{"compound": "elementary step AlH3F* → AlH2F* + H* at the Al/Rh-terminated (110) surface of RhAl", "method": "r²SCAN+rVV10//rev-vdW-DF2", "remark": "the same calculation in rev-vdW-DF2 missed its lab check", "activation barrier from the adsorbed reactant [eV]": 0.07}
{"compound": "*HCOOH → *CHOH + *O on Mo(110) predosed with oxygen to 6.2 atoms nm⁻²", "system": "1.12 nm² cell", "method": "RPBE//rev-vdW-DF2", "remark": "the layer rearranges into a higher form than its reference, and a lower one may exist; the barrier may be too high, as the path starts above the reactants' lowest state", "activation barrier from the adsorbed reactant [eV]": 0.28}
{"compound": "the reaction CHF2* → CF2* + H* on Ir(211)", "method": "rev-vdW-DF2", "remark": "this method missed its lab check; the saddle is mainly another motion than the bond's breaking", "activation barrier from the adsorbed reactant [eV]": 0.21}
{"compound": "reaction Ti(CH3C(CH3)O)* → Ti* + CH3C(CH3)O* on Al-terminated γ-TiAl(110)", "method": "r²SCAN+rVV10//rev-vdW-DF2", "remark": "the same calculation in rev-vdW-DF2 missed its lab check; the energy of spin polarization is rev-vdW-DF2's; the slab's lower magnetic state isn't used", "activation barrier from the adsorbed reactant [eV]": 1.91}
{"compound": "CH3NH_ad → CH2NH_ad + H_ad on TiSi2(021) (C49 phase, Si termination, axes b > c > a)", "method": "rev-vdW-DF2", "remark": "this method missed its lab check", "activation barrier from the adsorbed reactant [eV]": 1.47}
{"compound": "the reaction Ru(cymene)(chd)* → Ru(cyclo[CH2CHCHCHCHCH])(cymene)* + H* on Ru(0001) precovered with 3.8 NH per nm²", "system": "1.59 nm² cell, chd: 1,3-cyclohexadiene, cymene: p-cymene", "method": "r²SCAN+rVV10//rev-vdW-DF2", "remark": "the same calculation in rev-vdW-DF2 missed its lab check on clean surfaces' barriers", "activation barrier from the adsorbed reactant [eV]": 0.77}
{"compound": "elementary step HfCl4* → HfCl3* + Cl* at the Hf/N-terminated (100) surface of HfN", "method": "r²SCAN+rVV10//rev-vdW-DF2", "remark": "the same calculation in rev-vdW-DF2 missed its lab check; the program warned about an electronic state", "activation barrier from the adsorbed reactant [eV]": 1.17, "energy of the transition state relative to the gas-phase reactant [eV]": -3.82}
{"compound": "surface reaction HCl_ad → Cl_ad + H_ad on Rh(111) in the presence of 6.0 preadsorbed N per nm²", "system": "1.01 nm² cell", "method": "rev-vdW-DF2", "remark": "this method missed its lab check on clean surfaces' barriers; the layer has a lower arrangement that the search missed; the layer rearranges into a lower form than its reference", "activation barrier from the adsorbed reactant [eV]": 0.07}
{"compound": "reaction MoO* → Mo* + O* on Mo/Si-terminated tetragonal MoSi2(110)", "method": "rev-vdW-DF2", "remark": "this method missed its lab check; only an estimate, as no saddle converged", "activation barrier from the adsorbed reactant [eV]": 0.75}
{"compound": "dissociation of adsorbed BHCl2 into adsorbed BCl2 and H on Cu(111)", "method": "RPBE//rev-vdW-DF2", "remark": "the reactant is unbound in this method, so this means little", "activation barrier from the adsorbed reactant [eV]": 0.53}
{"compound": "elementary step Al(C2H5)F* → Al(C2H5)* + F* at the Al/Co-terminated (110) surface of CoAl", "method": "optB88-vdW//rev-vdW-DF2", "remark": "the same calculation in rev-vdW-DF2 missed its lab check", "activation barrier from the adsorbed reactant [eV]": 0.63}
{"compound": "dissociation of adsorbed OOH into adsorbed O2 and H on W(110)", "method": "RPBE//rev-vdW-DF2", "remark": "only an estimate, as no saddle converged", "activation barrier from the adsorbed reactant [eV]": 0.17}
{"compound": "cleavage of the Al–N(CH3)2 bond in adsorbed Al(N(CH3)2)Br2, yielding AlBr2* + N(CH3)2*, on Al/Sc-terminated Al3Sc(111)", "method": "optB88-vdW//rev-vdW-DF2", "remark": "the same calculation in rev-vdW-DF2 missed its lab check", "activation barrier from the adsorbed reactant [eV]": 0.84, "energy of the transition state relative to the gas-phase reactant [eV]": -1.31}
{"compound": "the reaction SiH3OC(CH3)(CHC(CH3)(O))* → SiH2OC(CH3)(CHC(CH3)(O))* + H* on Pt(111)", "method": "RPBE//rev-vdW-DF2", "remark": "a lower, chelated state may have been missed; it probably has a faster way to split; the saddle is mainly another motion than the bond's breaking; the reactant is unbound in this method, so this means little", "activation barrier from the adsorbed reactant [eV]": 0.05}
{"compound": "elementary step Ta(NH2)Cl2(ad) → TaCl2(ad) + NH2(ad) on ε-TaN(10-11) terminated by N atoms", "method": "RPBE//rev-vdW-DF2", "activation barrier from the adsorbed reactant [eV]": 0.68}
{"compound": "Cl atom transfer from adsorbed TiCl4 to the Al-terminated Al3Ti(110) surface, leaving TiCl3*", "method": "optB88-vdW//rev-vdW-DF2", "remark": "the same calculation in rev-vdW-DF2 missed its lab check", "activation barrier from the adsorbed reactant [eV]": 0.54, "energy of the transition state relative to the gas-phase reactant [eV]": -1.83}
{"compound": "the reaction CO* → C* + O* on Al-terminated Al3Ta(110)", "method": "r²SCAN+rVV10//rev-vdW-DF2", "remark": "the same calculation in rev-vdW-DF2 missed its lab check", "activation barrier from the adsorbed reactant [eV]": 0.84, "energy of the transition state relative to the gas-phase reactant [eV]": -0.10}
{"compound": "reaction Cu(P(CH3)3)(Cp)* → Cu(P(CH3)3)* + (Cp)* on Al-terminated θ-CuAl2(001)", "method": "r²SCAN+rVV10//rev-vdW-DF2", "remark": "the same calculation in rev-vdW-DF2 missed its lab check; the saddle has no imaginary mode on a rigid slab", "activation barrier from the adsorbed reactant [eV]": 0.06, "energy of the transition state relative to the gas-phase reactant [eV]": -1.72}
{"compound": "elementary step HCO* → CH* + O* on the Si-terminated (011) surface of MnP-type RhSi (axes b < a < c)", "method": "rev-vdW-DF2", "remark": "this method missed its lab check", "activation barrier from the adsorbed reactant [eV]": 1.23}
{"compound": "reaction SiHN(C(CH3)(NCH(CH3)2))(CH(CH3)2)* → iPr-amd* + SiH* on Ni/Si-terminated NiSi(010) (axes b < a < c)", "system": "iPr-amd: N,N'-diisopropylacetamidinate", "method": "rev-vdW-DF2", "remark": "this method missed its lab check", "activation barrier from the adsorbed reactant [eV]": 0.17}
{"compound": "reaction cyclo[CH2CH2CH2CHCHCH]* → chd* + H* on Si-terminated Mo5Si3(110)", "system": "chd: 1,3-cyclohexadiene", "method": "optB88-vdW//rev-vdW-DF2", "remark": "the same calculation in rev-vdW-DF2 missed its lab check", "activation barrier from the adsorbed reactant [eV]": 0.69}
{"compound": "SiHBr2* → SiBr2* + H* on Si-terminated TiSi(210) (b < c < a)", "method": "optB88-vdW//rev-vdW-DF2", "remark": "the same calculation in rev-vdW-DF2 missed its lab check", "activation barrier from the adsorbed reactant [eV]": 0.69}
{"compound": "dissociation of adsorbed CHNH into adsorbed CNH and H on Ni(111)", "method": "r²SCAN+rVV10//rev-vdW-DF2", "remark": "the same calculation in rev-vdW-DF2 missed its lab check", "activation barrier from the adsorbed reactant [eV]": 0.93}
{"compound": "the reaction CH4* → CH3* + H* on Si-terminated IrSi(011) (axes b < a < c)", "method": "r²SCAN+rVV10//rev-vdW-DF2", "remark": "the same calculation in rev-vdW-DF2 missed its lab check", "activation barrier from the adsorbed reactant [eV]": 0.95, "energy of the transition state relative to the gas-phase reactant [eV]": 0.76}
{"compound": "F atom transfer from adsorbed SiFI3 to the Si-terminated NbSi2(10-12) surface, leaving SiI3*", "method": "RPBE//rev-vdW-DF2", "remark": "the path may rise further; only an estimate, as no saddle converged; the reactant is unbound in this method, so this means little", "activation barrier from the adsorbed reactant [eV]": 0.39}
{"compound": "the reaction SiHI3* → SiHI2* + I* on Si-terminated Mo3Si(110)", "method": "RPBE//rev-vdW-DF2", "remark": "it probably has a faster way to split", "activation barrier from the adsorbed reactant [eV]": 0.12, "energy of the transition state relative to the gas-phase reactant [eV]": -0.59}
{"compound": "reaction Mo((CH3)3CN)2(HN(CH3)2)(N(CH3)2)(NH)* → Mo((CH3)3CN)2(N(CH3)2)(NH)* + HN(CH3)2* on Mo/N-terminated β-Mo2N(001)", "method": "r²SCAN+rVV10//rev-vdW-DF2", "remark": "the same calculation in rev-vdW-DF2 missed its lab check", "activation barrier from the adsorbed reactant [eV]": 0.12}
{"compound": "reaction SiH2Cl2* → SiHCl2* + H* on Si-terminated CoSi2(111) precovered with 6.3 CH2CHCH2 per nm²", "system": "1.12 nm² cell", "method": "r²SCAN+rVV10//rev-vdW-DF2", "remark": "the same calculation in rev-vdW-DF2 missed its lab check on clean surfaces' barriers; the surface itself rearranges; the search may have missed a lower arrangement of the layer; the barrier may be too low, as DFT didn't follow the whole path; a lower path may have been missed", "activation barrier from the adsorbed reactant [eV]": 2.31, "energy of the transition state relative to the gas-phase reactant [eV]": 1.88}
{"compound": "H atom transfer from adsorbed CH2OH to the Si-terminated TaSi2(10-12) surface, leaving CHOH*", "method": "RPBE//rev-vdW-DF2", "activation barrier from the adsorbed reactant [eV]": 1.09}
{"compound": "SiBr2(ads) → SiBr(ads) + Br(ads) on Si-terminated tetragonal WSi2(112)", "method": "optB88-vdW//rev-vdW-DF2", "remark": "the same calculation in rev-vdW-DF2 missed its lab check", "activation barrier from the adsorbed reactant [eV]": 0.18, "energy of the transition state relative to the gas-phase reactant [eV]": -2.07}
{"compound": "dissociation of adsorbed CH2CH into adsorbed C2H2 and H on Co(0001)", "method": "optB88-vdW//rev-vdW-DF2", "remark": "the same calculation in rev-vdW-DF2 missed its lab check", "activation barrier from the adsorbed reactant [eV]": 0.25}
{"compound": "reaction Ru(tmm)(CO)2* → Ru(CO)2* + tmm* on Al-terminated RuAl(100)", "system": "tmm: trimethylenemethane", "method": "optB88-vdW//rev-vdW-DF2", "remark": "the same calculation in rev-vdW-DF2 missed its lab check; a bond is so stretched that an adsorbate may be little more than its pieces", "activation barrier from the adsorbed reactant [eV]": 0.32}